Calculated properties

spinel Y2MgS4
functional: DFT-r2SCAN
phonon cut-off frequency ν_max: 370 1/cm
highest zone-centre LO frequency: 370 1/cm
mean vibrational frequency: 206 1/cm
ΘD from the first moment of the phonon DOS: 396 K
largest gap in the phonon spectrum: 19 1/cm
zero-point vibrational energy (ZPVE): 38.4 meV atom⁻¹